Fm$\bar{3}$m Ag(100)/Pmn2$_{1}$ Te$_{2}$SO$_{7}$(010) stack / r2SCAN+rVV10 / shortest distance across the interface 2.52 Å / interface dipole potential -0.373 eV
Fm$\bar{3}$m Au(111)/P6$_{3}$/mmc MoS$_{2}$(0001) stack / r2SCAN+rVV10 / shortest distance across the interface 2.87 Å / interface dipole potential 0.481 eV
Pnma Co2Si(100) on P21/m PbTi3O7(100), fit 3 / r2SCAN+rVV10 / shortest distance across the interface 1.83 Å / interface dipole potential 1.01 eV
Fm$\bar{3}$m Au(111)/Fm$\bar{3}$m Na$_{2}$O(111) stack, fit 2 / r2SCAN+rVV10 / shortest distance across the interface 2.87 Å / interface dipole potential 2.29 eV